Calculations on a neutral Al vacancy in Ag5Al4 (I4/mmm) (27-atom cell, Al-rich) with GGA-PBEsol yield a ΔE_f of 0.30 eV.